Cu$_{2}$GeS$_{3}$ in No. 44 (ε_[001] = +2.4%, uniaxial) was studied in PBEsol, where its density of states within about 0.2 eV of the Fermi level equals 0.088 states/eV per atom, its energy relative to the unstrained cell equals 1.822 meV/atom and its uniaxial stress, positive in tension equals 1.393 GPa.

Within revM11, Mg$_{2}$PtO$_{4}$ in No. 55 is found to have a calculated band gap of 9.6 eV.

PtAg$_{2}$Au in No. 123 was studied in LDA (remark: doubtful: the cell and its end members may not have kept one structure), where its energy of mixing from PtAg3 and PtAu3 in the Pm-3m structure equals -35.51 meV/atom.

In$_{3}$GaTeS$_{3}$ in No. 6 (+1.5% (001) biaxial strain) was studied in PET-MAD-S 1.6 (machine-learned potential), where its volume equals 27 Å³/atom.

Within HSE06, MoPt$_{2}$Co in No. 123 is found to have a formation energy of -0.4 eV/atom.

CdZnSSe in No. 156 was studied in r2SCAN, where its volume equals 24 Å³/atom.

CdZn$_{2}$SSe$_{2}$ in No. 8 (ε_[100] = +3%, uniaxial) was studied in r2SCAN, where its volume equals 24 Å³/atom.

Mg$_{3}$HgS$_{2}$SeTe in No. 8 was studied in HISS, where its mean electron effective mass equals 0.21 m_e.